Simulation summary

Formula & Space group & Case & Functional & Result \\
\hline
rhombohedral Hf-Ti-Rh compound Hf2Ti3Rh & R-3m & - & HSE06 & DOS near EF (about ±0.4 eV) 0.985 states/eV per atom \\
Sc2NiAl4Si2 (scandium nickel aluminum silicide) & - & (001) thin film, approximately 9 Å thick, indexed in the unit cell of the ordered structure & LDA & work function φ 3.54 eV \\
Sn2GeSi & P-6m2 & neutral Sn vacancy (next to 3 Ge and 1 Sn), 32-atom cell & PBEsol & DOS near EF (about ±0.4 eV) 0.228 states/eV per atom \\
rhombohedral Ba6Ni5O15 (barium nickel oxide) & R32 & neutral vacancy on the Ni sublattice (VNi) (site 2 of 3), supercell size: 26 atoms & r2SCAN & net spin magnetization integrated over the cell 1.999 Bohr magnetons; largest atomic spin magnetic moment 0.262 Bohr magnetons \\